Compound	Symmetry	Functional	Result
L12 Rh3Nb	-	DFT-PBEsol	electrical resistivity of a square nanowire 8 nm wide at room temperature 19.3 micro-ohm cm
Li2PdPt	R-3m	DFT-r2SCAN	ρph(300 K) along the best-conducting direction (r2SCAN) 3.14 micro-ohm cm; resistivity anisotropy ρ_max/ρ_min (r2SCAN) 4.11; electron-phonon resistivity at 77 K in the Ziman approximation 0.69 micro-ohm cm; r2SCAN phonon-limited TCR at room temperature 0.36 % per K; Drude mean free time of electrons at room temperature from the r2SCAN functional 28.1 fs; r2SCAN plasma frequency 6.44 eV
KBeBO3	P21	r2SCAN+rVV10	net magnetic moment μ 0.00 μ_B/atom
GaInS3	No. 160	r2SCAN+rVV10	volume per atom 22.0 Å^3/atom
FeAsSe	P21/c	DFT-r2SCAN	volume per atom 15.8 Å^3/atom
Ar2BiScF6	Fm-3m	DFT-HSE06	calculated band-gap energy 7.16 eV
Rb2GeS3	No. 12	DFT-HSE06	calculated smallest valence-to-conduction band separation at the same k-point 3.39 eV
MoCaB4	No. 65	DFT-r2SCAN	formation energy -0.39 eV per atom